DFT results

Calculations on SiH3 adsorbed on Mo(110) precovered with 4.5 N(CH3)2 per nm² (1.12 nm² cell) with optB88-vdW//rev-vdW-DF2 (remark: the same calculation in rev-vdW-DF2 missed its lab check on clean surfaces; the layer rearranges into a higher form than its reference, and a lower one may exist) yield a ΔE_form (ref. SiH4(g) and H2(g)) of -1.39 eV and a weakening of adsorption relative to the clean surface (positive if weaker) of 0.56 eV.

Calculations on Al(CH3)3Br on the Al-terminated (110) surface of Al3Ta with r²SCAN+rVV10//rev-vdW-DF2 (remark: the same calculation in rev-vdW-DF2 missed its lab check) yield a formation energy relative to Al(s), HBr(g), CH4(g) and H2(g) of -0.37 eV.

With HISS, we obtain for interstitial F in amorphous Ga-Zn oxide (Ga:Zn = 1:1) (at a site where it rests at charge -1 as a fluoride ion, with F bonded to Ga at 1.89 Å, Zn at 2.07 Å, Fermi level at the conduction band minimum, against ½F2) (remark: a learned potential made the glass; not checked against measurements; one site in one model) an energy required to form the defect in charge state -1 of -4.01 eV.

With HSE06 (relaxed in HSE06), we obtain for Cl on O's site in amorphous In-Ga-Zn oxide (In:Ga:Zn = 5:1:6) (at an O site originally bonded to In at 2.14 Å, In at 2.20 Å, In at 2.21 Å, Fermi level at the conduction band minimum, against ½Cl2 and ½O2) (remark: a learned potential made the glass; not checked against measurements; one site in one model) an energy required to form the defect in charge state +1 of 0.98 eV.

With r²SCAN+rVV10//rev-vdW-DF2, we obtain for Sc(CH3NC(CH3)NCH2) adsorbed on Sc/Si-terminated ScSi(010) (axes c < a < b) (remark: the same calculation in rev-vdW-DF2 missed its lab check) a formation energy relative to Sc(s), CH4(g), NH3(g) and H2(g) of 3.35 eV.

With DD-PBE0, we obtain for oxygen interstitial in melt-quenched amorphous InGaZnO4 (270 K/ps) (at a site where it rests at charge 0 as a peroxide ion, with O bonded to Ga at 2.05 Å, and O bonded to Zn at 1.98 Å, In at 2.28 Å, In at 2.29 Å, Fermi level at the conduction band minimum, against ½O2) (remark: a learned potential made the glass; not checked against measurements, and a related check on crystals missed; one site in one model) an energy required to form the defect in charge state 0 of 1.37 eV.

Calculations on N_O in amorphous Ga-Zn oxide (Ga:Zn = 1:2) (oxygen position formerly bound to four zinc atoms at 1.90, 1.92, 1.95 and 2.04 Å, Fermi level at the bottom of the conduction band, relative to half a molecule each of N2 and O2) with HISS (remark: a learned potential made the glass; not checked against measurements, and a related check on crystals missed; one site in one model) yield an energy required to form the defect in charge state +1 of 6.94 eV and an energy required to form the defect in charge state -1 of 3.44 eV.

With rev-vdW-DF2, we obtain for Ni(PF3) adsorbed on the Ni/Si-terminated NiSi(111) surface (remark: this method missed its lab check) a formation energy relative to Ni(s), HF(g), PH3(g) and H2(g) of -3.56 eV.

Calculations on interstitial F in a non-crystalline In-Ga-Zn mixed oxide (In:Ga:Zn = 1:2:1 by moles of metal) (fluoride site in the -1 state, F bound to 2 Ga (1.90, 2.10 Å), EF at the CB edge, ref. ½F2) with HSE (remark: a learned potential made the glass; not checked against measurements; one site in one model; includes a lasting rearrangement of the glass) yield an energy required to form the defect in charge state -1 of -3.38 eV.

Calculations on CHCO adsorbed on the Rh(111) surface with RPBE//rev-vdW-DF2 (remark: the same calculation in rev-vdW-DF2 missed its lab check) yield an energy of formation from CH4(g), H2O(g) and H2(g) of 3.26 eV.

Calculations on interstitial O in a non-crystalline In-Ga-Zn mixed oxide (In:Ga:Zn = 3:1:2 by moles of metal) (at a site where it rests at charge 0 as a peroxide ion, with O bonded to Ga at 1.86 Å, In at 2.27 Å, and O bonded to Zn at 2.02 Å, In at 2.32 Å, Fermi level at the conduction band minimum, against ½O2) with HISS (remark: a learned potential made the glass; not checked against measurements, and a related check on crystals missed; one site in one model) yield an energy required to form the defect in charge state 0 of 0.62 eV and an energy required to form the defect in charge state -2 of -1.09 eV.

Calculations on Al(CH3) adsorbed on the Al/Sc-terminated Al3Sc(111) surface with rev-vdW-DF2 (remark: this method missed its lab check) yield an E_form (ref. Al(s), CH4(g), H2(g)) of 0.07 eV.

With r²SCAN+rVV10//rev-vdW-DF2, we obtain for AlI2 adsorbed on Al/Rh-terminated RhAl(110) (remark: the same calculation in rev-vdW-DF2 missed its lab check; a pose with a barely broken bond is lower; some starts fell apart, so it may be short-lived) an E_form (ref. Al(s), HI(g), H2(g)) of -4.31 eV.

With rev-vdW-DF2, we obtain for SiF2I/t-WSi2(112) (Si-terminated) (remark: this method missed its lab check; some starts fell apart, so it may be short-lived) a formation energy with HF(g), SiH4(g), HI(g) and H2(g) as reference species of -4.19 eV.

Calculations on MoCp2 adsorbed on Si-terminated Mo3Si(110) with r²SCAN+rVV10//rev-vdW-DF2 (remark: the same calculation in rev-vdW-DF2 missed its lab check) yield an E_form (ref. Mo(s), CH4(g), H2(g)) of 11.86 eV.

With RPBE//rev-vdW-DF2, we obtain for CH2CNC on the (0001) surface of ruthenium precovered with 3.9 CN species per nm² (lateral cell area: 1.02 nm²) (remark: the same calculation in rev-vdW-DF2 missed its lab check on clean surfaces; the layer rearranges into a higher form than its reference, and a lower one may exist) an energy of formation from CH4(g), NH3(g) and H2(g) of 5.87 eV and a weakening of adsorption relative to the clean surface (positive if weaker) of 0.69 eV.